[PBEsol+U] Ba2ZrMnO6 in #225 (remark: not the ground state): maximum spin magnetic moment on a single atom = 3.014 μ_B
[HSE06] Li3CrMo2O6 in #12 (remark: not the ground state; doubtful): maximum spin magnetic moment on a single atom = 2.574 μ_B